DFT results

We ran optB88-vdW on rev-vdW-DF2 geometries on an ordered monolayer of the alkyne C14H26 (R-C≡CH → RCC* + ½ H2, R = dodecyl) on clean tantalum (110) surface (molecules packed at 4.35 per nm², 1 to a cell) (remark: not checked against measurements; noisy by about 0.05 eV) and found that its work function of the uncoated surface is 4.99 eV.